| Formula | Space group | System | Functional | Mean Fermi velocity [×10⁵ m/s] |
|---|---|---|---|---|
| RhSb | Pnma | r2SCAN structure, axes b < a < c | PBEsol | 4.90 |